Simulation summary

compound  case  method  remark  result
β-Si₃N₄(0001) surface with 6.0 NH₂ and 6.0 NH groups per nm²  surface N atom (bonded to 2 H and Si, and to Si of the adsorbate; level with the adsorbate-free surface's top heavy atom) beside intact adsorbed SiF4, coverage 0.67 per nm²  r2SCAN ΔSCF on r2SCAN+rVV10 geometries  its lab check passed, but had no case like this  core-level N 1s binding energy (from the vacuum level of the adsorbate-free surface, calibrated to one measured line) 403.90 eV; core-level N 1s binding-energy shift (relative to the substrate's own line) 3.48 eV; initial-state part of the N 1s shift (relative to the substrate's own line) 2.55 eV; final-state (screening) part of the N 1s shift (relative to the substrate's own line) 0.93 eV
SiO₂(0001) (α-quartz, 9.7 geminal silanols/nm²)  N atom (in C12H33HfN4; bonded to 2 C and Hf; one of 3 alike) of reacted Hf(NEtMe)4 (turned into C12H33HfN4 (with H from the slab, on O)), coverage 0.70 per nm²  r2SCAN ΔSCF on r2SCAN+rVV10 geometries  its lab check passed, but had no case like this; other products may be lower  core-level N 1s binding energy (from the vacuum level of the adsorbate-free surface, calibrated to one measured line) 402.67 eV